{"compound": "Ta3W3Mo2", "space_group": "P-1", "system": "neutral Mo on the Ta site (next to 8 W), pure-element reservoirs, 32-atom supercell", "method": "PBEsol", "E_form [eV]": 0.18}
{"compound": "Hf2ZrCoCu2Al3(010)", "space_group": "Amm2", "system": "5.6 Å slab", "method": "HSE12s", "remark": "doubtful: it includes the strain energy of another functional's geometry", "γ_surf [J m⁻²]": 2.11}
{"compound": "Mo2CoB2(100)", "space_group": "Immm", "system": "11.0 Å slab", "method": "PBEsol", "γ_surf [J m⁻²]": 4.28}
{"compound": "Ag2AsS3(010)", "space_group": "Imm2", "system": "11.4 Å slab", "method": "r2SCAN+D3(BJ)-ATM", "electron work function [eV]": 5.66}
{"compound": "MgCoPd6", "space_group": "P4/mmm", "system": "substitutional Ni on the Pd site (next to 4 Mg and 8 Pd), 1 of 24 replaced", "method": "PBEsol", "average DOS within approximately ±0.4 eV of the Fermi level [states/eV per atom]": 1.116, "degree of spin polarisation around EF [%]": -37.39, "total magnetization of the cell [Bohr magnetons]": 13.64, "maximum atom-resolved spin moment [Bohr magnetons]": 2.069}
{"compound": "BrI", "space_group": "Cmcm", "method": "rev-vdW-DF2", "remark": "doubtful: it relaxed to a cell whose proportions differ from the given one's by over 8%", "average electron effective mass [mₑ]": 0.76}
{"compound": "CdHg4SeTe4(010)", "space_group": "Imm2", "system": "6.8 Å slab", "method": "r2SCAN", "mean NN distance [angstrom]": 2.752, "film thickness t from the outermost nuclear positions [angstrom]": 5.136, "smallest interatomic separation [angstrom]": 2.634}
{"compound": "Ba4SiGeO8", "space_group": "Pm", "method": "PBEsol", "E_mix (ref. Ba2SiO4 and Ba2GeO4, both P21/m) [meV/atom]": 3.208}